First-principles data

Q: What does r²SCAN+rVV10 give for the surface obtained by adsorbing 3.4 HF per nm² on the bare (101) face of anatase TiO2 (1.16 nm² supercell) (remark: a rebuilt layer, which a real surface needn't reach)?
A: The number of broken back bonds per cell is 2.

Q: What does r²SCAN+rVV10 give for hydroxylated monoclinic HfO2(001) with 7.6×10¹⁴ bridging OH/cm², after adsorbing 0.9×10¹⁴ HCl/cm² (1.05 nm² supercell)?
A: The number of broken back bonds per cell is 0.0.